Calculated properties

Compound & Symmetry & System & Method & Remark & Result \\
\hline
wurtzite AlN & P63mc & Sb on N's site, net spin 0 μB at charge 0 and 1 μB at charge -1 & DD-r2SCAN & such values missed their lab check & energy released on relaxing charge state 0 from the equilibrium geometry of charge state -1 to its own 1.41 eV; Huang–Rhys factor S for relaxation in charge state 0 from the geometry of charge state -1 30; effective phonon frequency ħΩ for charge state 0 in the 0/-1 configuration coordinate diagram 43 meV; effective phonon frequency ħΩ for charge state -1 in the 0/-1 configuration coordinate diagram 45 meV; PL FWHM (0 K, hole capture, initial charge -1) 0.64 eV \\
polar orthorhombic (Pca21) HfO2 with Ba on 6.25% of the cation sites and Nb on 12.5% of the cation sites & - & zero pressure, single Hf26Nb4Ba2O64 SQS realization, lowest switching path found with all atoms free to move independently, 32 f.u. & r2SCAN+rVV10 & not checked against measurements; the saddle is unconfirmed & energy barrier for polarization reversal 22.7 meV per formula unit \\
(-111) facet of monoclinic ZrO2 hydroxylated to 4.5 bridging OH sites per nm² & - & band of the Zr-O stretch of O bonded to Hf and Zr (mixed with the antisymmetric Zr-O stretch of O bonded to Hf and three Zr; one mode per cell) at the reacting site before the step O-HfCl3* + H2O → O-HfCl2(OH)* + HCl (earlier: HfCl4 binds at O-H and loses Cl as HCl), in-plane cell area of 1.3 nm² & rev-vdW-DF2 & not checked against measurements; less sure, as it couples to atoms that were held & out-of-plane IR intensity per cell 20 km/mol \\
Ta & Im-3m & Br trapped at a vacancy, Br next to 11 Ta, including the vacancy's formation, Br taken from Br2 gas & r2SCAN+rVV10 on rescaled r2SCAN geometries & not checked against measurements & E_sol (no ZPE) 1.84 eV; solution energy including r2SCAN zero-point energy 1.85 eV \\
reaction Ir(MeCp)(chd)(g) + 6 NH3(g) → Ir(s) + C6H6(g) + 6 HCN(g) + 21/2 H2(g) & - & chd: 1,3-cyclohexadiene & rev-vdW-DF2 & this method missed its lab check, putting depositions too far uphill & electronic energy of reaction 12.05 eV; ΔG_rxn (200 °C, each gas at 1 bar) 2.87 eV; ΔG_rxn (300 °C, each gas at 1 bar) 1.46 eV; ΔG_rxn (400 °C, each gas at 1 bar) 0.03 eV \\
amorphous indium gallium oxide with an atomic In:Ga ratio of 3:1 & - & O atom (of those within 4 Å) whose 1s level changes most at an O vacancy (charge +2) & r2SCAN ΔSCF & not checked against measurements; a learned potential made the glass; without the cell's charged background, about 0.2 eV higher per unit of positive charge; some sites aren't minima in HSE06; some sites include a lasting rearrangement of the glass & mean O 1s core-level binding-energy shift over 35 sites (relative to the O mean in the defect-free film) 0.40 eV; XPS binding-energy shift of O 1s from the oxygen average in the defect-free film (lowest value among 35 sites) -0.54 eV; ΔBE(O 1s) relative to the O mean in the defect-free film (max of 35 sites) 1.10 eV; mean core-level binding-energy shift ΔE_B of O 1s (7 sites bonded to 2 In and 1 Ga, zero at the O average of the defect-free film) 0.28 eV; mean core-level binding-energy shift ΔE_B of O 1s (6 sites bonded to 2 In and 2 Ga, zero at the O average of the defect-free film) 0.79 eV; mean O 1s core-level binding-energy shift over the 6 sites bonded to 3 In (relative to the O mean in the defect-free film) -0.11 eV \\
bare InAs(110) & - & etch step Cl2(g) → Cl (on 1 As) + Cl (on 1 In) (Cl2 breaking its Cl-Cl bond), 1.57 nm² cell & HSE06-D3(BJ)//r2SCAN+rVV10 & not checked against measurements & E_rxn (product minus isolated reactants) -2.87 eV \\
parallel-aligned BN homobilayer undergoing in-plane interlayer translation from Ab Bc to Ab Ca registry & - & in-plane lattice strained -1% along both axes, site letters run upward, cations lowercase and anions uppercase & optB86b-vdW & not checked against measurements & critical shear stress for interlayer sliding 273 MPa \\
excess Y atom dissolved in OSG (SiCOH) with 1 methyl : 3 Si & - & mean over the most stable site of each cell & r2SCAN+rVV10 on r2SCAN geometries & not checked against measurements; the glass is a bond-switching model & (2+/+) thermodynamic transition level above the valence band edge 1.81 eV; (+/0) thermodynamic transition level above the valence band edge 4.59 eV \\
shorted wurtzite-Al0.67Sc0.33N (0001) capacitor with Pt(111) as the lower and Pd(111) as the upper electrode & - & 8 cation planes thick, ordered alloy with zigzag chains of the rarer cation, fcc Pt and fcc Pd strained to fit the film, abrupt single-domain model, polarized toward the top interface & LDA on r2SCAN+rVV10 geometries & not checked against measurements & internal electric field along the film normal (positive along the polarization) 0.0 MV/cm \\
RuCp2/Nb(110) (clean surface) & - & associative (non-dissociative) adsorption at 0.81 nm⁻² & vdW-DF2 & partly dissociated, with a bond stretched by over 18% & min. d(Ru–Nb), adsorbate Ru to surface Nb 2.57 angstrom \\
gaseous CH2F2 & - & name: difluoromethane & binary-encounter-Bethe (BEB) theory on G0W0 levels//ωB97X-D3(BJ) & not checked against measurements & electron energy at the peak of the ionisation cross section 108 eV \\
Si(111) with a monolayer of H (one on each outermost Si atom) & - & etch step (*Si)3Si• + ClF3(g) → (*Si)3SiF + ClF2(g) (the dangling bond taking F from ClF3), simulation cell of 1.15 nm² & rev-vdW-DF2//r2SCAN+rVV10 & not checked against measurements; a structure isn't fully relaxed; other bonds change too & E(separated products) − E(separated reactants) -3.60 eV \\
pristine Cu(110) & - & ordered monolayer of the amine C4H11N (R-NH2 → RNH2*, R = butyl), packing density 4.46 molecules/nm², 2 per supercell & BEEF-vdW on rev-vdW-DF2 geometries & not checked against measurements & substrate workfunction (WF) before SAM deposition 4.65 eV \\
wurtzite-phase Zn0.67Mg0.33O (0001) layer between two grounded Al-terminated CoAl (001) contacts & - & 8 cation layers, chemically ordered alloy with zigzag chains of the minority cation, CsCl-structured CoAl strained to fit the film, single ferroelectric domain & r2SCAN+rVV10 & not checked against measurements; an interface reacted; carriers spilled into the film in r2SCAN+rVV10, so barriers and fields reflect a pinned band edge, not the interface & zero-field out-of-plane polarisation of the structure at the film centre, referenced to the layered hexagonal structure 82.3 μC cm⁻² \\
near-interface hydrogen interstitial in a-SiO2/ML-MoS2 & - & 0.4 Å into the monolayer MoS2 from interface 2, bonded to 1 O at charge +1, bonded to 1 S at charge -1, Fermi level at the VBM of monolayer MoS2, against H2 molecules & HSE06+D3(BJ) & one site in one model; not checked against measurements & formation energy (q = +1) -0.67 eV; formation energy (q = 0) 1.40 eV; formation energy (q = -1) 3.28 eV \\
aqueous cleavage of the Si-P bond of SiH2(OH)-PH2 (a cluster model of phosphorus-doped silicon) by HF2⁻ with NH4⁺ & - & 3 additional explicit water molecules, 1 M preassociated etchant, associative pathway & LC-ωPBE-D3(BJ)/SMD//B3LYP-D4 & this method missed its lab check & maximum Gibbs energy rise from the reactants or any minimum to a later transition state at 25 °C 55.2 kJ/mol; decadic logarithm of the Eyring–Polanyi rate per bond in s⁻¹ at 25 °C with the pre-formed etchant complex at 1 mol dm⁻³ 3.1 \\
bixbyite In2O3 & Ia-3 & Os on In's site, charge +1, spin 1, on the In site with 6 O at a mean 2.18 Å, about Ci symmetry & DD-PBE0 on HSE06 geometries & - & total net spin on indium atoms 0.06 electrons; total net spin on oxygen atoms 0.40 electrons; total net spin on osmium atoms 1.54 electrons \\
cubic zirconium nitride (ZrN) & Fm-3m & Ga-for-Zr substitution, element-rich limits at μ_i = μ_i(pure element) or where a vacancy formation energy reaches zero, other compounds neglected & PBEsol on r2SCAN geometries & not checked against measurements & dissolution energy of Ga from bulk Ga (Zr-rich) 4.13 eV; dissolution energy of Ga from bulk Ga (N-rich) 1.16 eV \\
alpha-GaN & - & F interstitial defect paired with a F interstitial defect, charge -1, Cs symmetry, local vibrational mode: the 2nd highest of 4 found about its light atoms, shared by the defect's F and F, in a phonon gap & PBEsol at r2SCAN's lattice & its lab check passed, but had no case like this & harmonic wavenumber 454 1/cm \\
gas-phase protolysis Ru(CH3)Cp(CO)2 + HCl → Ru(CH3)Cl(CO)2 + CpH & - & - & PW6B95-D3(BJ)//ωB97X-D3(BJ) (ωB97X-V for some structures) & the same calculation in ωB97M-V missed its lab check on activation energies; part of the path wasn't followed, so the barrier may be higher & ΔH‡ (298 K, singlet path, vs. separated reactants) 122.6 kJ/mol \\
initially bare Al(111), then modified (added Br: 4.8 per nm²) & - & recoil ejection of AlBr2 from the surface, kick along the outward normal to the group AlBr2 as a whole, which has 1 Al-Al and 1 Al-Br bonds to the surface and whose Al lies 0.98 Å below the highest atom, 0.83 nm² cell at 0 K, one trajectory after a recoil of 4.764 eV, the departing fragment being the kicked atoms with any ligands that hung on them, less any that have broken away & r2SCAN molecular dynamics & - & rise of the leaving fragment at t = 23.44 fs 0.51 angstrom; rise of the leaving fragment at t = 50.71 fs 1.07 angstrom; rise of the leaving fragment at t = 77.98 fs 1.57 angstrom; rise of the leaving fragment at t = 105.25 fs 2.00 angstrom; rise of the leaving fragment at t = 144.21 fs 2.51 angstrom; rise of the leaving fragment at t = 194.86 fs 3.03 angstrom \\
gaseous SeMe(NHtBu) & - & name: (tert-butylamido)(methyl)selenium & G0W0@ωB97X-D3(BJ)//ωB97X-D3(BJ) & - & binding energy of the occupied level numbered 13 from the HOMO, degenerate sets counted once 19.9 eV \\
amorphous In-Ga-Zn oxide (In:Ga:Zn = 1:1:2) & - & O atom (bonded to 2 Ga and 2 Zn; to 1 Ga and 2 Zn without the defect; 3.82 Å from the defect) at an O vacancy (charge +2; the missing O was bonded to 1 Ga and 2 Zn; nearest metals Zn at 2.4 Å, Zn at 2.5 Å, Ga at 3.0 Å, Zn at 3.1 Å and Ga at 3.3 Å) & LAK on r2SCAN geometries & such values missed their lab check; a learned potential made the glass & nuclear quadrupole coupling constant C_Q of ¹⁷O 2.07 MHz \\